Computed values

## BaSrTi2O6 (I4mm), N substituting for O (6-fold site), 1 in 24
SevenNet-l3i5 (machine-learned potential) results
substitution energy: 4.87 eV

## As2K2S6Sn (P-3), Mg replacing As, 1 of 6 replaced
r²SCAN+rVV10 results
remark: doubtful: it includes the strain energy of another functional's geometry
substitution energy: -0.05 eV

## GaIn3N4 (P3m1), Al replacing Ga, 1 of 4 replaced
revPBE+D3(BJ) results
remark: doubtful: it includes the strain energy of another functional's geometry
substitution energy: -1.46 eV

## beta-SrSi2 (I41/amd), Ca substituting for Sr, 1 in 10
PBEsol results
substitution energy: 0.07 eV